Calculated properties

Rh2NiGa3 (101) (space group P4/mmm, #123), 11.3 Å thick film by SG4 → density of states within about 0.2 eV of the Fermi level 0.621 states/eV per atom
Ba2RhNi2 (11-20) (space group R-3m, #166), 8.5 Å thick film by HISS → density of states within about 0.2 eV of the Fermi level 0.583 states/eV per atom
SrLa2 (10-10) (space group P-3m1, #164), 9.8 Å thick film by DFT (PBEsol) (remark: doubtful) → density of states within about 0.2 eV of the Fermi level 1.607 states/eV per atom
BaPdCuGa2 (space group P4/nmm, #129) by DFT (PBEsol) → density of states within about 0.2 eV of the Fermi level 0.535 states/eV per atom
MgSc2Hf (10-10) (space group R-3m, #166), 4.6 Å thick film by r2SCAN+SOC → density of states within about 0.2 eV of the Fermi level 1.628 states/eV per atom
YSn3, slab cut parallel to the (111) plane, thickness ≈ 11 Å, Pb substituted for the outermost Sn by AM05 (remark: doubtful) → density of states within about 0.2 eV of the Fermi level 0.604 states/eV per atom
TiTaMo2 (110) (space group P4mm, #99), 8.9 Å thick film by DFT (r2SCAN) → density of states within about 0.2 eV of the Fermi level 0.933 states/eV per atom
MgAu2Ga (10-10) (space group P63/mmc, #194), 3.8 Å thick film by DFT (PBEsol) (remark: doubtful) → density of states within about 0.2 eV of the Fermi level 0.352 states/eV per atom
Sc3RuCo2Sn3 (space group P-62m, #189) by DFT (PBEsol) → density of states within about 0.2 eV of the Fermi level 0.693 states/eV per atom, spin polarisation near the Fermi level -0.59 %, shear modulus (Hill average) 52.62 GPa, Young's modulus (Hill average) 138.7 GPa, elastic constant C11 208.2 GPa, elastic constant C12 120.1 GPa
Au3In2Bi (010) (space group Cmcm, #63), 11.5 Å thick film by hybrid DFT (HSE06) → density of states within about 0.2 eV of the Fermi level 0.301 states/eV per atom
La2Rh2Au (100) (space group P4/mbm, #127), 11.1 Å thick film by r2SCAN+D3(BJ) → density of states within about 0.2 eV of the Fermi level 0.461 states/eV per atom
Mg3Y3IrPt2 (10-10) (space group P-62m, #189), 18.9 Å thick film by hybrid DFT (HSE06) → density of states within about 0.2 eV of the Fermi level 0.549 states/eV per atom
ScZnIn (space group P63mc), (11-20) surface, 4.5 Å film by BEEF-vdW → density of states within about 0.2 eV of the Fermi level 0.816 states/eV per atom
Ag4Cu (001) (space group Cmcm, #63), 6.0 Å thick film by hybrid DFT (HSE06) (remark: doubtful: the k-mesh, or the interpolation on it, may be too coarse) → density of states within about 0.2 eV of the Fermi level 0.309 states/eV per atom
Mg2LaAs2, slab cut parallel to the (10-11) plane, film thickness ~10 Å, plane indexed on the ordered lattice, P replacing the outermost As atoms by vdW-DF → density of states within about 0.2 eV of the Fermi level 0.465 states/eV per atom
ordered Hf0.5Ti0.5N (11-20) (space group P63/mmc, #194), 6.1 Å thick film by DFT (PBEsol) → density of states within about 0.2 eV of the Fermi level 0.421 states/eV per atom
Au4InSi (space group P-1), (100) surface, 8.9 Å film by DFT (LDA) (remark: doubtful: the cells may differ in a second way, such as a distortion that only some of them made, so their differences needn't come from the stated change) → density of states within about 0.2 eV of the Fermi level 0.348 states/eV per atom
Co7Cu (space group Imm2), (100) surface, 4.9 Å film by DFT (r2SCAN) → density of states within about 0.2 eV of the Fermi level 0.851 states/eV per atom, spin polarisation near the Fermi level -60.89 %, largest spin moment on one atom 2.098 μB
Sc2InN (001) (space group Cmcm, #63), 6.7 Å thick film by MS1 → density of states within about 0.2 eV of the Fermi level 0.540 states/eV per atom
Ca2Pd6As3 (space group P-62m), (10-10) surface, 12.6 Å film by DFT (r2SCAN) → density of states within about 0.2 eV of the Fermi level 0.329 states/eV per atom
Hf3NbN4 (11-20) (space group R-3m, #166), 4.7 Å thick film by hybrid DFT (HSE06) → density of states within about 0.2 eV of the Fermi level 0.608 states/eV per atom
IrSi (space group P21/c), (100) surface, 16.8 Å film by optPBE-vdW → density of states within about 0.2 eV of the Fermi level 0.346 states/eV per atom
Pd3Sb2 (010) (space group Ibam, #72), 21.7 Å thick film by DFT (PBEsol) → density of states within about 0.2 eV of the Fermi level 0.404 states/eV per atom
CaPdAuGa2 (space group P4/nmm, #129) by DFT (PBEsol) → density of states within about 0.2 eV of the Fermi level 0.454 states/eV per atom
Fe6Co (0001) (space group R-3m, #166), 17.0 Å thick film by hybrid DFT (HSE06) → density of states within about 0.2 eV of the Fermi level 0.374 states/eV per atom, spin polarisation near the Fermi level -53.46 %, largest spin moment on one atom 3.242 μB
inverse Heusler Mn2CoGe (110) (space group F-43m, #216), 4.0 Å thick film by DFT (r2SCAN) → density of states within about 0.2 eV of the Fermi level 0.618 states/eV per atom, largest spin moment on one atom 3.946 μB
BaCuSn2 (001) (space group Cmcm, #63), 9.2 Å thick film by DFT (r2SCAN) → density of states within about 0.2 eV of the Fermi level 0.524 states/eV per atom
Mn3Fe4 (110) (space group C2/m, #12), 7.6 Å thick film by hybrid DFT (HSE06) → density of states within about 0.2 eV of the Fermi level 0.357 states/eV per atom, spin polarisation near the Fermi level -37.54 %, largest spin moment on one atom 3.643 μB
MgLaPt4Al2 (space group R-3m), (11-20) surface, 8.6 Å film by DFT (r2SCAN) → density of states within about 0.2 eV of the Fermi level 0.410 states/eV per atom
eta-AuSn4 (space group Ccce), (001) surface, 9.8 Å film by optB88-vdW (remark: doubtful) → density of states within about 0.2 eV of the Fermi level 0.423 states/eV per atom
Ir2PdSi2 (space group P4/mbm), (100) surface, 17.5 Å film by r2SCAN+SOC → density of states within about 0.2 eV of the Fermi level 0.396 states/eV per atom
Ta3Nb8 (001) (space group C2/m, #12), 6.2 Å thick film by HSE12 → density of states within about 0.2 eV of the Fermi level 0.680 states/eV per atom